{"compound": "Ba4InC6H4", "space_group": "No. 164", "method": "r2SCAN+rVV10", "crystal density [g cm⁻³]": 4.25, "decomposition energy (negative if stable) [meV per atom]": 74, "E_coh [eV atom⁻¹]": 4.82, "density of states at the Fermi level [per eV per atom]": 0.30}
{"compound": "Sc6Ta2C7", "space_group": "No. 225", "method": "r²SCAN", "mean atomic volume [Å3/atom]": 13}
{"compound": "Y2CrO6", "space_group": "No. 15", "method": "r²SCAN", "net magnetization [μ_B/atom]": 0.0}
{"compound": "As2Te3(010) slab", "space_group": "No. 14", "method": "r2SCAN+rVV10", "ionisation energy [eV]": 4.9}